DFT results

Calculations on monoclinic RbRh3S5 (space group C2/m) with r2SCAN shifted to the HSE06 gap yield a principal refractive index at 589 nm (22° from a) of 4.00, a refractive index n for 589 nm light polarised at 12° to the c axis of 4.40 and a n_b(589 nm) of 4.92. With r2SCAN+rVV10 shifted to the HSE06 gap, we obtain for C12H24MgO2 (space group P-1) a principal refractive index at 589 nm (34° from b) of 1.63, a principal refractive index at 589 nm (53° from a) of 1.63 and a refractive index (589 nm, nearly ⊥ ab plane) of 1.67. With r2SCAN+rVV10 shifted to the HSE06 gap, we obtain for Rb2Cu2CdCl6 (space group C2/m) a refractive index n for 589 nm light polarised at 12° to the c axis of 1.82, a n_b(589 nm) of 1.87 and a principal refractive index at 589 nm (19° from a) of 1.89. Calculations on orthorhombic RbK2NpO5 (space group Immm) with r2SCAN shifted to the HSE06 gap yield a refractive index for 589 nm light polarised parallel to the a-axis of 1.88, a n_b(589 nm) of 1.88 and a refractive index n_c at 589 nm of 1.90.